| crystal | space group | system | functional | result |
|---|---|---|---|---|
| h-boron nitride | - | silicon in an interstitial position (Si_{i}) | DFT-HSE06 | transition level above valence band (-1/-2) 4.74 eV; transition level below conduction band (-1/-2) 0.78 eV |
| MgZnSe2 | Pmn21 | Zn on Se's site, site 2a at 0 0.43 0.13 | r²SCAN+rVV10 with HSE06 band edges | transition level above valence band (+2/+1) 1.41 eV; transition level below conduction band (+2/+1) 1.60 eV; transition level above valence band (+1/0) 1.84 eV; transition level below conduction band (+1/0) 1.17 eV; transition level above valence band (0/-1) 2.42 eV; transition level below conduction band (0/-1) 0.59 eV |